Formula & Space group & Theory & Energy separation between the two highest valence bands [eV] \\
\hline
copper(I) tetrafluoroborate & P2_1/c, #14 & r2SCAN meta-GGA & 0.00 \\
ZnGa2SiAs4 & I-42m & r2SCAN meta-GGA & 0.00 \\
TlPdBr3 & C2/c, #15 & r²SCAN+rVV10 & 0.26 \\
Li2TlInS4 & I-4, #82 & r2SCAN meta-GGA & 0.00 \\
C18H15Cl3O2 & P-1, #2 & r²SCAN+rVV10 & 0.11 \\
RbK3Mg2Ge2 & Pm, #6 & r2SCAN meta-GGA & 0.26 \\
CsZnScTe3 & Cmcm, #63 & r²SCAN+rVV10 & 0.08 \\
GaSbO4 & Cmmm & r2SCAN meta-GGA & 0.60 \\